When Nb2O5 (amorphous) is measured, the band gap is 3.4 eV.
Task: estimate the HSE06 hybrid DFT result for Nb2O5 (space group Pmmn).
Answer: calculated band gap 3.70 eV

Task: estimate the r2SCAN+rVV10 result for SrPb2S3 (space group C2/m).
Answer: shear modulus 32 GPa and Young's modulus 81 GPa

Q: What does r2SCAN+U give for Y7AlW8O32 (space group P1)?
A: The largest atomic moment is 0.44 μB, the magnetisation is 0.16 T and the lead of parallel spins over the best other order is 1 meV per magnetic atom.

Q: What does rev-vdW-DF2 give for CaIrSn2 (space group Cmcm)?
A: The density is 8.77 g/cm³, the energy above competing phases is -42 meV/atom and the states at Fermi level is 0.39 per eV per atom.

Q: What does r2SCAN meta-GGA give for Sc3Ti13C8 (space group R-3m)?
A: The energy of formation is -0.68 eV per atom.

Task: estimate the r2SCAN meta-GGA result for Ti4TaC3N2 (space group I4/mmm).
Answer: calculated band gap 0.00 eV

Q: What does HSE06 hybrid DFT give for RbSrBi (space group P4/nmm)?
A: The calculated band gap is 1.26 eV.

Task: estimate the r2SCAN meta-GGA result for Mg4ScHf3N8 (space group R-3m).
Answer: energy of formation -1.58 eV per atom

Q: What does HSE06 hybrid DFT give for antifluorite Rb2Se (space group Fm-3m)?
A: The calculated band gap is 2.72 eV.

Task: estimate the derived from r2SCAN, and from the RPA on the lowest face (on RPBE's orbitals, with r2SCAN's relaxation) result for MgPtIn (space group F-43m).
Answer: ratio of shear modulus times atomic spacing to surface energy by the RPA 7.1

Task: estimate the r2SCAN+rVV10 result for the Rb4NaVWO4F8 (110) surface (space group Cm).
Answer: surface energy 0.30 J/m²

Task: estimate the r2SCAN meta-GGA result for Co2Ir3 (space group C2/m).
Answer: energy of formation 0.04 eV per atom

Q: What does r2SCAN+rVV10 give for the BaCuSi (110) surface (space group P213)?
A: The surface energy is 0.88 J/m².

Q: What does r2SCAN meta-GGA give for the Mn2Ni2Sn3 (001) surface (space group Pnma)?
A: The surface energy is 0.97 J/m².

Measurements on CuAlTe2 (I-42d) find a density of 5.5 g/cm³ (chalcopyrite).
Q: What does DFT (PBEsol) give for chalcopyrite CuAlTe2?
A: The density is 5.35 g/cm³.

Task: estimate the r2SCAN meta-GGA result for Li8Sr2Al2Sb2Se5 (space group R-3m).
Answer: shear modulus 29 GPa and Young's modulus 70 GPa